{"compound": "HoPSe2S2", "space_group": "P-1", "method": "r2SCAN+rVV10", "in-plane electron mass [m_e]": 0.76, "electron DOS mass mde [m_e]": 1.5, "CB effective density of states at 300 K [per cm³]": 4.6e+19, "splitting between the lowest and second-lowest conduction bands [eV]": 0.36, "effective mass (holes) [m_e]": 1.6, "intralayer hole effective mass [m_e]": 1.6}